{"formula": "4H-carborundum", "case": "Si-on-C antisite defect adjacent to F at the C position, 4H polytype, charge 0, spin 1/2, on the quasi-cubic site of C and the quasi-cubic site of C, about C1 symmetry, nucleus: Si with 4 Si at 2.17 to 2.21 Å, part of the defect, 3.51 Å from the atom with the most spin", "xc": "r2SCAN on HSE06 geometries", "remark": "the isotropic part lacks core polarization", "isotropic hyperfine constant a(²⁹Si) [MHz]": -14.9, "²⁹Si dipolar hyperfine coupling T (A∥ = a_iso + 2T) [MHz]": -2.08}